First-principles data

We ran HSE06 on SnPb5Si2 (I-4) and found that its volume is 34.4 Å³/atom.
When Ni2RhTa (I4/mmm) is calculated with PBEsol (remark: doubtful: the average over energy may be far from the value at the Fermi level itself, and can even change the other way), the density of states within about 0.2 eV of the Fermi level is 0.753 states/eV per atom.
We ran SG4 on cubic YbCsCl3 (uniaxially strained by +2.4% along [110]) (remark: without LO-TO splitting) and found that its top optical phonon is 234 cm-1.
When AlTiO3 (R-3) ((0001) biaxial strain, ε = +0.5%) is calculated with r2SCAN+D3(BJ)-ATM, the volume is 9.5 Å³/atom.